Computed values

crystal, symmetry, system, theory, remark, result
orthorhombic SnBa3Br2, Immm, -, HSE06, doubtful: it includes the strain energy of another functional's geometry, energy of formation -1.58 eV/atom
tetragonal NiRhTa4, I422, -, PBEsol, -, bulk modulus 238 GPa
tetragonal BAl4P4As, I-4, -, r2SCAN, -, transverse speed of sound in a polycrystal 4.689 km/s; elastic Debye temperature 581.9 K
tetragonal ordered Sr0.5Ca0.5SnO3, P4/mmm, on the lattice of BaCaSn2O6, HSE06, -, calculated band gap 3.03 eV
orthorhombic Sn5Zn3, Pmmm, -, r2SCAN+rVV10, doubtful, density of states within about 0.2 eV of the Fermi level 0.386 states/eV per atom
tetragonal In3AuPd12, P4/mmm, -, r2SCAN, -, volume 15.9 Å³/atom
monoclinic AuGe4P2, C2/m, -, SevenNet-0 (machine-learned potential), -, volume 20.0 Å³/atom
Pd3Al, I4/mmm, -, PET-OMAD-S (machine-learned potential), -, volume 14.3 Å³/atom
Y2CoIr2Rh, C2/m, -, PBEsol, -, energy of formation -0.66 eV/atom
CaLa2CoO6, R-3, -, r2SCAN, -, bulk modulus 148 GPa
rhombohedral TaLaMg2O6, R-3, +2% uniaxial strain along [11-20], PBEsol, -, volume 12.9 Å³/atom
tetragonal AuCsSe2, P4/mbm, -, PBEsol, -, hole mass (harmonic mean over directions) 0.949 m_e
tetragonal GaCu2AsSe4, I-4, -, HSE06, -, calculated smallest direct gap 1.477 eV; median energy of the optical transitions 3.993 eV
orthorhombic WAs, Cmcm, +3% biaxial strain in the (001) plane, HSE06, -, calculated band gap 0.00 eV
monoclinic Mo2TaSe6, Cm, -, r2SCAN+D3(BJ), -, density of states within about 0.2 eV of the Fermi level 0.363 states/eV per atom
tetragonal Cr3Nb2, I4/mmm, -, MS-B86bl, -, density of states within about 0.2 eV of the Fermi level 0.683 states/eV per atom